Relaxed structures from a DFT study of Fe at the Σ3 (112)[1-10] symmetric tilt grain boundary in fcc Cu

They can include metastable forms and reference structures, such as a clean host or a free molecule. Learned potentials proposed many of the starting structures, and made any amorphous part.

A slab (Cu231Fe, net moment 3.1 μB), relaxed in r2SCAN with the first 20 atoms held:
232
Lattice="5.0567 6.1932 0 -5.0567 6.1932 0 0 0 54.39" pbc="T T F"
Cu -2.526 3.67 26.237
Cu 0.003 3.67 26.237
Cu 2.531 3.67 26.237
Cu 0.003 9.863 26.237
Cu -3.79 5.796 26.675
Cu -1.262 5.796 26.675
Cu 1.267 5.796 26.675
Cu 3.795 5.796 26.675
Cu -1.262 1.969 27.656
Cu 1.267 1.969 27.656
Cu -1.262 8.162 27.656
Cu 1.267 8.162 27.656
Cu 0.003 0.103 28.703
Cu -1.262 4.193 28.675
Cu 1.267 4.193 28.675
Cu -2.526 6.297 28.703
Cu 0.003 6.297 28.703
Cu 2.531 6.297 28.703
Cu -1.262 10.386 28.675
Cu 1.267 10.386 28.675
Cu -1.277 3.774 6.471
Cu 1.251 3.775 6.471
Cu -1.277 9.968 6.471
Cu 1.251 9.968 6.471
Cu -2.542 5.801 7.099
Cu -0.013 5.801 7.099
Cu 2.515 5.801 7.099
Cu -0.013 11.995 7.099
Cu -1.278 1.651 7.754
Cu 1.25 1.651 7.755
Cu -1.278 7.845 7.754
Cu 1.25 7.845 7.754
Cu -2.542 3.703 8.554
Cu -0.014 3.703 8.554
Cu 2.515 3.703 8.554
Cu -0.014 9.896 8.554
Cu -3.806 5.803 9.267
Cu -1.278 5.803 9.267
Cu 1.251 5.803 9.267
Cu 3.779 5.803 9.267
Cu -0.012 1.667 9.985
Cu -2.541 7.86 9.985
Cu -0.012 7.86 9.985
Cu 2.516 7.86 9.985
Cu -1.276 3.736 10.724
Cu 1.253 3.736 10.724
Cu -1.276 9.929 10.724
Cu 1.253 9.929 10.724
Cu -2.539 5.8 11.454
Cu -0.01 5.8 11.454
Cu 2.518 5.8 11.454
Cu -0.01 11.993 11.454
Cu -1.274 1.67 12.179
Cu 1.254 1.67 12.179
Cu -1.274 7.863 12.179
Cu 1.254 7.863 12.179
Cu -2.538 3.733 12.913
Cu -0.01 3.733 12.913
Cu 2.519 3.733 12.913
Cu -0.01 9.927 12.913
Cu -3.802 5.798 13.645
Cu -1.273 5.798 13.645
Cu 1.255 5.798 13.645
Cu 3.784 5.798 13.645
Cu -0.008 1.667 14.371
Cu -2.536 7.861 14.371
Cu -0.008 7.861 14.371
Cu 2.521 7.861 14.371
Cu -1.271 3.73 15.102
Cu 1.258 3.73 15.102
Cu -1.271 9.923 15.102
Cu 1.258 9.923 15.102
Cu -2.534 5.793 15.833
Cu -0.006 5.793 15.833
Cu 2.522 5.793 15.833
Cu -0.006 11.986 15.833
Cu -1.27 1.664 16.56
Cu 1.259 1.664 16.56
Cu -1.27 7.857 16.56
Cu 1.259 7.857 16.56
Cu -2.534 3.726 17.296
Cu -0.005 3.727 17.296
Cu 2.523 3.726 17.296
Cu -0.005 9.92 17.296
Cu -3.796 5.788 18.023
Cu -1.268 5.788 18.023
Cu 1.26 5.788 18.023
Cu 3.789 5.788 18.023
Cu -0.003 1.66 18.746
Cu -2.531 7.853 18.746
Cu -0.003 7.853 18.746
Cu 2.526 7.853 18.746
Cu -1.266 3.723 19.495
Cu 1.262 3.723 19.495
Cu -1.266 9.916 19.495
Cu 1.262 9.916 19.495
Cu -2.53 5.784 20.211
Cu -0.002 5.784 20.21
Cu 2.527 5.784 20.21
Cu -0.002 11.977 20.21
Cu -1.265 1.656 20.929
Cu 1.263 1.656 20.929
Cu -1.265 7.849 20.929
Cu 1.263 7.849 20.929
Cu -2.529 3.717 21.702
Cu 0 3.717 21.702
Cu 2.528 3.717 21.702
Cu 0 9.911 21.702
Cu -3.792 5.775 22.392
Cu -1.264 5.775 22.392
Cu 1.265 5.775 22.392
Cu 3.793 5.775 22.392
Cu 0.001 1.652 23.104
Cu -2.527 7.846 23.104
Cu 0.001 7.846 23.104
Cu 2.53 7.846 23.104
Cu -1.262 3.711 23.931
Cu 1.266 3.711 23.931
Cu -1.262 9.905 23.931
Cu 1.266 9.905 23.931
Cu -2.526 5.763 24.555
Cu 0.003 5.763 24.555
Cu 2.531 5.763 24.555
Cu 0.002 11.956 24.555
Cu -1.261 1.648 25.266
Cu 1.268 1.648 25.266
Cu -1.261 7.841 25.266
Cu 1.268 7.841 25.266
Cu 0.004 2.363 29.82
Cu -2.525 8.556 29.82
Cu 0.004 8.556 29.82
Cu 2.532 8.556 29.82
Cu -3.788 6.604 30.742
Cu -1.26 6.604 30.742
Cu 1.268 6.604 30.742
Cu 3.796 6.603 30.742
Cu -2.523 4.52 31.045
Cu 0.005 4.519 31.044
Cu 2.533 4.519 31.045
Cu 0.005 10.713 31.044
Cu -1.26 2.549 32.007
Cu 1.269 2.549 32.007
Cu -1.259 8.742 32.007
Cu 1.269 8.742 32.007
Cu 0.004 0.492 32.82
Cu -2.525 6.685 32.821
Cu 0.003 6.685 32.82
Cu 2.532 6.685 32.82
Cu -1.261 4.622 33.361
Cu 1.267 4.622 33.362
Cu -1.262 10.815 33.362
Cu 1.266 10.815 33.361
Cu 0.002 2.584 34.196
Cu -2.526 8.777 34.195
Cu 0.003 8.777 34.195
Cu 2.531 8.777 34.196
Cu -3.791 6.706 34.952
Cu -1.263 6.706 34.952
Cu 1.265 6.705 34.951
Cu 3.795 6.705 34.951
Cu -2.528 4.644 35.604
Cu 0 4.644 35.606
Cu 2.528 4.645 35.606
Cu 0 10.838 35.606
Cu -1.265 2.589 36.383
Cu 1.264 2.589 36.381
Cu -1.264 8.783 36.382
Cu 1.264 8.782 36.383
Cu -0.002 0.521 37.12
Cu -2.53 6.714 37.119
Cu -0.002 6.715 37.12
Cu 2.526 6.714 37.116
Cu -3.795 4.654 37.818
Cu -1.267 4.654 37.818
Cu 1.261 4.654 37.819
Cu 3.79 4.653 37.819
Cu -0.002 2.593 38.569
Cu -2.531 8.785 38.568
Cu -0.003 8.786 38.569
Cu 2.526 8.787 38.569
Cu -3.796 6.721 39.302
Cu -1.268 6.721 39.302
Cu 1.263 6.721 39.299
Cu 3.787 6.721 39.299
Cu -2.533 4.659 40.018
Cu -0.004 4.659 40.018
Cu 2.523 4.656 40.019
Cu -0.005 10.852 40.018
Cu -1.269 2.597 40.754
Cu 1.259 2.598 40.757
Cu -1.271 8.791 40.757
Cu 1.258 8.79 40.754
Cu -0.01 0.532 41.483
Cu -2.535 6.725 41.486
Cu -0.003 6.726 41.483
Cu 2.522 6.722 41.485
Cu -3.801 4.662 42.213
Cu -1.27 4.661 42.212
Cu 1.257 4.663 42.218
Cu 3.786 4.663 42.218
Cu -0.009 2.601 42.946
Cu -2.536 8.794 42.95
Cu -0.007 8.794 42.946
Cu 2.521 8.79 42.94
Cu -3.803 6.728 43.672
Cu -1.27 6.728 43.671
Cu 1.257 6.728 43.676
Cu 3.783 6.728 43.675
Cu -2.537 4.662 44.405
Cu -0.011 4.662 44.413
Cu 2.519 4.655 44.414
Cu -0.008 10.855 44.414
Cu -1.278 2.607 45.132
Cu 1.248 2.602 45.139
Cu -1.27 8.792 45.141
Cu 1.257 8.798 45.132
Cu 2.52 6.695 45.842
Cu -0.019 0.502 45.853
Fe -2.537 6.709 45.884
Cu 0.002 6.69 45.855
Cu 1.263 4.638 46.648
Cu 3.78 4.638 46.647
Cu 1.253 10.84 46.648
Cu -1.266 4.645 46.65
Cu -0.008 2.591 47.303
Cu -2.536 8.795 47.339
Cu -0.006 8.785 47.302
Cu 2.521 8.799 47.303
Cu 1.268 6.762 47.931
Cu 3.774 6.761 47.93
Cu -3.804 6.76 47.973
Cu -1.267 6.76 47.973

A slab (Cu231Fe, net moment 3 μB), relaxed in r2SCAN with the first 20 atoms held:
232
Lattice="5.0567 6.1932 0 -5.0567 6.1932 0 0 0 54.39" pbc="T T F"
Cu -2.526 3.67 26.237
Cu 0.003 3.67 26.237
Cu 2.531 3.67 26.237
Cu 0.003 9.863 26.237
Cu -3.79 5.796 26.675
Cu -1.262 5.796 26.675
Cu 1.267 5.796 26.675
Cu 3.795 5.796 26.675
Cu -1.262 1.969 27.656
Cu 1.267 1.969 27.656
Cu -1.262 8.162 27.656
Cu 1.267 8.162 27.656
Cu 0.003 0.103 28.703
Cu -1.262 4.193 28.675
Cu 1.267 4.193 28.675
Cu -2.526 6.297 28.703
Cu 0.003 6.297 28.703
Cu 2.531 6.297 28.703
Cu -1.262 10.386 28.675
Cu 1.267 10.386 28.675
Cu 1.247 3.776 6.448
Cu -1.273 9.969 6.448
Cu -1.276 3.764 6.461
Cu 1.251 9.957 6.462
Cu -2.541 5.789 7.097
Cu -0.01 5.794 7.086
Cu 2.515 5.801 7.078
Cu -0.016 11.987 7.086
Cu -1.28 1.646 7.745
Cu 1.244 1.647 7.726
Cu -1.271 7.84 7.726
Cu 1.253 7.839 7.746
Cu -2.541 3.7 8.549
Cu -0.01 3.695 8.542
Cu 2.515 3.704 8.526
Cu -0.016 9.887 8.542
Cu -3.815 5.8 9.258
Cu -1.268 5.801 9.257
Cu 1.256 5.797 9.257
Cu 3.775 5.797 9.257
Cu -0.027 1.665 9.982
Fe -2.542 7.857 9.966
Cu 0.001 7.858 9.982
Cu 2.516 7.858 9.98
Cu -1.279 3.741 10.719
Cu 1.247 3.735 10.716
Cu -1.271 9.928 10.715
Cu 1.256 9.934 10.719
Cu 2.517 5.799 11.447
Cu -2.539 5.802 11.458
Cu -0.011 5.805 11.451
Cu -0.01 11.999 11.451
Cu -1.278 1.673 12.178
Cu 1.25 1.674 12.185
Cu -1.27 7.868 12.185
Cu 1.258 7.866 12.178
Cu -2.538 3.734 12.915
Cu -0.012 3.738 12.911
Cu 2.518 3.738 12.907
Cu -0.008 9.932 12.911
Cu -3.804 5.8 13.647
Cu -1.272 5.8 13.647
Cu 1.255 5.801 13.642
Cu 3.783 5.801 13.641
Cu -0.012 1.671 14.375
Cu -2.536 7.864 14.372
Cu -0.004 7.864 14.375
Cu 2.52 7.861 14.373
Cu -1.271 3.733 15.103
Cu 1.258 3.733 15.099
Cu -1.272 9.927 15.099
Cu 1.257 9.927 15.103
Cu -2.535 5.796 15.834
Cu -0.006 5.796 15.834
Cu 2.522 5.794 15.832
Cu -0.007 11.989 15.834
Cu -1.272 1.666 16.563
Cu 1.258 1.667 16.559
Cu -1.27 7.86 16.56
Cu 1.26 7.859 16.563
Cu -2.534 3.729 17.296
Cu -0.005 3.729 17.296
Cu 2.523 3.728 17.296
Cu -0.006 9.922 17.295
Cu -3.797 5.79 18.024
Cu -1.269 5.79 18.024
Cu 1.26 5.79 18.023
Cu 3.788 5.79 18.023
Cu -0.003 1.662 18.745
Cu -2.532 7.854 18.746
Cu -0.003 7.855 18.745
Cu 2.525 7.855 18.749
Cu -1.267 3.724 19.495
Cu 1.262 3.724 19.495
Cu -1.267 9.918 19.495
Cu 1.262 9.918 19.495
Cu -2.53 5.785 20.212
Cu -0.002 5.785 20.211
Cu 2.526 5.785 20.21
Cu -0.002 11.978 20.211
Cu -1.265 1.658 20.929
Cu 1.263 1.658 20.929
Cu -1.266 7.851 20.928
Cu 1.262 7.851 20.929
Cu -2.529 3.719 21.702
Cu -0.001 3.719 21.702
Cu 2.528 3.719 21.702
Cu -0.001 9.912 21.702
Cu -3.793 5.776 22.392
Cu -1.264 5.776 22.392
Cu 1.265 5.776 22.392
Cu 3.793 5.776 22.392
Cu 0.001 1.653 23.105
Cu -2.527 7.847 23.104
Cu 0.001 7.847 23.105
Cu 2.53 7.847 23.104
Cu -1.263 3.712 23.931
Cu 1.266 3.712 23.931
Cu -1.262 9.905 23.931
Cu 1.266 9.905 23.931
Cu -2.526 5.764 24.555
Cu 0.002 5.764 24.555
Cu 2.531 5.764 24.555
Cu 0.002 11.957 24.555
Cu -1.261 1.649 25.266
Cu 1.268 1.649 25.266
Cu -1.261 7.842 25.266
Cu 1.268 7.842 25.266
Cu 0.004 2.364 29.819
Cu -2.525 8.557 29.82
Cu 0.004 8.557 29.819
Cu 2.532 8.557 29.82
Cu -3.789 6.606 30.742
Cu -1.26 6.606 30.742
Cu 1.268 6.606 30.742
Cu 3.797 6.606 30.742
Cu -2.523 4.522 31.042
Cu 0.005 4.522 31.042
Cu 2.533 4.522 31.042
Cu 0.005 10.715 31.042
Cu -1.259 2.553 32.006
Cu 1.269 2.553 32.006
Cu -1.259 8.746 32.006
Cu 1.269 8.746 32.006
Cu 0.004 0.497 32.82
Cu -2.525 6.691 32.82
Cu 0.003 6.691 32.82
Cu 2.532 6.691 32.82
Cu -1.262 4.627 33.36
Cu 1.267 4.627 33.36
Cu -1.262 10.821 33.36
Cu 1.267 10.821 33.36
Cu 0.002 2.59 34.195
Cu -2.526 8.784 34.194
Cu 0.002 8.783 34.195
Cu 2.531 8.783 34.194
Cu -3.791 6.712 34.951
Cu -1.263 6.712 34.951
Cu 1.266 6.712 34.951
Cu 3.794 6.712 34.951
Cu -2.528 4.652 35.604
Cu 0 4.652 35.604
Cu 2.529 4.652 35.604
Cu 0 10.845 35.604
Cu -1.264 2.597 36.381
Cu 1.264 2.597 36.381
Cu -1.264 8.79 36.381
Cu 1.264 8.79 36.381
Cu -0.002 0.529 37.118
Cu -2.53 6.722 37.118
Cu -0.002 6.722 37.118
Cu 2.527 6.722 37.118
Cu -3.795 4.661 37.817
Cu -1.267 4.661 37.817
Cu 1.261 4.662 37.817
Cu 3.79 4.661 37.817
Cu -0.003 2.601 38.567
Cu -2.531 8.794 38.567
Cu -0.003 8.794 38.567
Cu 2.526 8.794 38.567
Cu -3.796 6.729 39.3
Cu -1.268 6.729 39.3
Cu 1.261 6.729 39.3
Cu 3.789 6.729 39.3
Cu -2.533 4.667 40.017
Cu -0.005 4.667 40.017
Cu 2.524 4.667 40.017
Cu -0.005 10.86 40.017
Cu -1.27 2.606 40.753
Cu 1.258 2.606 40.753
Cu -1.27 8.799 40.753
Cu 1.259 8.799 40.753
Cu -0.007 0.54 41.485
Cu -2.535 6.734 41.485
Cu -0.007 6.733 41.485
Cu 2.522 6.734 41.485
Cu -3.799 4.671 42.214
Cu -1.271 4.671 42.214
Cu 1.258 4.671 42.214
Cu 3.786 4.671 42.214
Cu -0.007 2.609 42.942
Cu -2.535 8.802 42.942
Cu -0.007 8.802 42.942
Cu 2.521 8.802 42.942
Cu -3.801 6.738 43.672
Cu -1.272 6.738 43.672
Cu 1.256 6.738 43.672
Cu 3.784 6.738 43.672
Cu -2.538 4.669 44.41
Cu -0.009 4.669 44.41
Cu 2.519 4.669 44.41
Cu -0.009 10.862 44.41
Cu -1.274 2.613 45.128
Cu 1.254 2.613 45.128
Cu -1.274 8.806 45.128
Cu 1.254 8.806 45.128
Cu -0.01 0.513 45.842
Cu -2.539 6.706 45.842
Cu -0.01 6.706 45.842
Cu 2.518 6.706 45.842
Cu -1.275 4.655 46.641
Cu 1.254 4.655 46.641
Cu 3.782 4.655 46.641
Cu 1.254 10.848 46.641
Cu -0.01 2.612 47.296
Cu -2.538 8.805 47.296
Cu -0.01 8.805 47.296
Cu 2.519 8.805 47.296
Cu -3.802 6.779 47.925
Cu -1.274 6.779 47.925
Cu 1.254 6.779 47.925
Cu 3.783 6.779 47.925

A slab (Cu231Fe, net moment 3.1 μB), relaxed in r2SCAN with the first 20 atoms held:
232
Lattice="5.0567 6.1932 0 -5.0567 6.1932 0 0 0 54.39" pbc="T T F"
Cu -2.526 3.67 26.237
Cu 0.003 3.67 26.237
Cu 2.531 3.67 26.237
Cu 0.003 9.863 26.237
Cu -3.79 5.796 26.675
Cu -1.262 5.796 26.675
Cu 1.267 5.796 26.675
Cu 3.795 5.796 26.675
Cu -1.262 1.969 27.656
Cu 1.267 1.969 27.656
Cu -1.262 8.162 27.656
Cu 1.267 8.162 27.656
Cu 0.003 0.103 28.703
Cu -1.262 4.193 28.675
Cu 1.267 4.193 28.675
Cu -2.526 6.297 28.703
Cu 0.003 6.297 28.703
Cu 2.531 6.297 28.703
Cu -1.262 10.386 28.675
Cu 1.267 10.386 28.675
Cu -1.277 3.772 6.471
Cu 1.252 3.772 6.471
Cu -1.277 9.965 6.471
Cu 1.252 9.965 6.471
Cu -2.541 5.798 7.099
Cu -0.013 5.798 7.099
Cu 2.516 5.799 7.099
Cu -0.013 11.992 7.099
Cu -1.278 1.649 7.754
Cu 1.251 1.649 7.754
Cu -1.278 7.842 7.754
Cu 1.251 7.842 7.754
Cu -2.542 3.7 8.554
Cu -0.013 3.7 8.554
Cu 2.515 3.7 8.554
Cu -0.013 9.894 8.554
Cu -3.806 5.801 9.267
Cu -1.277 5.801 9.267
Cu 1.251 5.801 9.267
Cu 3.78 5.801 9.267
Cu -0.012 1.664 9.985
Cu -2.54 7.857 9.985
Cu -0.012 7.857 9.985
Cu 2.516 7.857 9.985
Cu -1.275 3.733 10.724
Cu 1.253 3.733 10.724
Cu -1.275 9.927 10.724
Cu 1.253 9.927 10.724
Cu -2.538 5.798 11.454
Cu -0.01 5.798 11.454
Cu 2.519 5.798 11.454
Cu -0.01 11.991 11.454
Cu -1.273 1.667 12.179
Cu 1.255 1.667 12.179
Cu -1.274 7.861 12.179
Cu 1.255 7.861 12.179
Cu -2.538 3.731 12.913
Cu -0.009 3.731 12.913
Cu 2.519 3.731 12.913
Cu -0.009 9.924 12.913
Cu -3.801 5.796 13.645
Cu -1.273 5.796 13.645
Cu 1.256 5.796 13.645
Cu 3.784 5.796 13.645
Cu -0.007 1.665 14.371
Cu -2.536 7.858 14.371
Cu -0.007 7.858 14.371
Cu 2.521 7.859 14.371
Cu -1.271 3.728 15.102
Cu 1.258 3.728 15.102
Cu -1.271 9.921 15.102
Cu 1.258 9.921 15.102
Cu -2.534 5.791 15.833
Cu -0.006 5.791 15.833
Cu 2.523 5.791 15.833
Cu -0.006 11.984 15.833
Cu -1.269 1.662 16.56
Cu 1.259 1.662 16.56
Cu -1.269 7.855 16.56
Cu 1.259 7.855 16.56
Cu -2.533 3.725 17.296
Cu -0.005 3.725 17.296
Cu 2.524 3.725 17.296
Cu -0.005 9.918 17.296
Cu -3.796 5.786 18.023
Cu -1.268 5.786 18.023
Cu 1.261 5.786 18.023
Cu 3.789 5.786 18.023
Cu -0.003 1.658 18.746
Cu -2.531 7.851 18.746
Cu -0.003 7.851 18.746
Cu 2.526 7.851 18.746
Cu -1.266 3.721 19.495
Cu 1.262 3.721 19.495
Cu -1.266 9.915 19.495
Cu 1.262 9.915 19.495
Cu -2.53 5.782 20.21
Cu -0.002 5.782 20.21
Cu 2.527 5.782 20.211
Cu -0.002 11.976 20.211
Cu -1.265 1.655 20.929
Cu 1.263 1.655 20.929
Cu -1.265 7.848 20.929
Cu 1.263 7.848 20.929
Cu -2.529 3.716 21.702
Cu 0 3.716 21.702
Cu 2.528 3.716 21.702
Cu 0 9.909 21.702
Cu -3.792 5.774 22.392
Cu -1.264 5.774 22.392
Cu 1.265 5.774 22.392
Cu 3.793 5.774 22.392
Cu 0.001 1.652 23.105
Cu -2.527 7.845 23.104
Cu 0.001 7.845 23.104
Cu 2.53 7.845 23.104
Cu -1.262 3.711 23.931
Cu 1.266 3.711 23.931
Cu -1.262 9.904 23.931
Cu 1.266 9.904 23.931
Cu -2.526 5.763 24.555
Cu 0.002 5.763 24.555
Cu 2.531 5.763 24.555
Cu 0.003 11.956 24.556
Cu -1.26 1.648 25.266
Cu 1.268 1.648 25.266
Cu -1.261 7.841 25.266
Cu 1.268 7.841 25.266
Cu 0.004 2.362 29.82
Cu -2.524 8.556 29.82
Cu 0.004 8.556 29.82
Cu 2.532 8.556 29.82
Cu -3.789 6.603 30.742
Cu -1.26 6.603 30.742
Cu 1.268 6.603 30.742
Cu 3.797 6.602 30.742
Cu -2.523 4.518 31.045
Cu 0.005 4.519 31.045
Cu 2.533 4.518 31.045
Cu 0.005 10.712 31.045
Cu -1.259 2.547 32.008
Cu 1.269 2.547 32.007
Cu -1.26 8.74 32.008
Cu 1.269 8.74 32.007
Cu 0.004 0.49 32.82
Cu -2.525 6.683 32.82
Cu 0.004 6.683 32.82
Cu 2.532 6.683 32.82
Cu -1.262 4.619 33.363
Cu 1.267 4.619 33.362
Cu -1.262 10.812 33.362
Cu 1.267 10.813 33.362
Cu 0.003 2.581 34.195
Cu -2.526 8.774 34.196
Cu 0.002 8.774 34.196
Cu 2.53 8.774 34.195
Cu -3.791 6.702 34.952
Cu -1.263 6.702 34.951
Cu 1.266 6.702 34.952
Cu 3.794 6.702 34.953
Cu -2.528 4.641 35.607
Cu 0 4.641 35.607
Cu 2.529 4.641 35.606
Cu 0 10.834 35.606
Cu -1.264 2.585 36.38
Cu 1.264 2.586 36.383
Cu -1.264 8.778 36.382
Cu 1.264 8.779 36.383
Cu -0.002 0.517 37.12
Cu -2.53 6.711 37.12
Cu -0.002 6.711 37.119
Cu 2.526 6.71 37.12
Cu -3.795 4.65 37.82
Cu 1.262 4.649 37.82
Cu 3.79 4.649 37.819
Cu -1.267 4.65 37.819
Cu -0.004 2.588 38.566
Cu -2.531 8.782 38.569
Cu -0.002 8.782 38.569
Cu 2.528 8.781 38.566
Cu -3.797 6.716 39.302
Cu -1.268 6.717 39.302
Cu 1.262 6.716 39.302
Cu 3.789 6.714 39.303
Cu -2.533 4.653 40.019
Cu -0.005 4.653 40.019
Cu 2.524 4.654 40.022
Cu -0.005 10.847 40.022
Cu -1.27 2.59 40.754
Cu 1.256 2.593 40.751
Cu -1.269 8.786 40.754
Cu 1.261 8.786 40.751
Cu -0.006 0.527 41.49
Cu -2.536 6.719 41.485
Cu -0.005 6.719 41.485
Cu 2.522 6.72 41.49
Cu -3.798 4.659 42.218
Cu -1.271 4.655 42.213
Cu 1.256 4.659 42.218
Cu 3.786 4.659 42.221
Cu -0.008 2.595 42.945
Cu -2.537 8.788 42.94
Cu -0.005 8.788 42.94
Cu 2.523 8.788 42.945
Cu -3.8 6.726 43.679
Cu -1.272 6.722 43.671
Cu 1.256 6.726 43.678
Cu 3.785 6.719 43.681
Cu -2.533 4.656 44.413
Cu -0.013 4.656 44.413
Cu 2.514 4.651 44.418
Cu -0.004 10.844 44.419
Cu -1.273 2.594 45.132
Cu 1.243 2.595 45.139
Cu 1.268 8.787 45.14
Fe -1.273 8.792 45.168
Cu -0.015 0.49 45.854
Cu -2.546 6.691 45.853
Cu 0.001 6.691 45.853
Cu 2.526 6.683 45.854
Cu -1.273 4.638 46.645
Cu 1.255 4.633 46.648
Cu 1.256 10.825 46.647
Cu 3.784 4.644 46.68
Cu -0.012 2.595 47.305
Cu -2.543 8.793 47.343
Cu -0.001 8.793 47.343
Cu 2.524 8.788 47.305
Cu -3.808 6.754 47.936
Cu -1.272 6.755 47.929
Cu 1.265 6.754 47.936
Cu 3.785 6.776 47.95
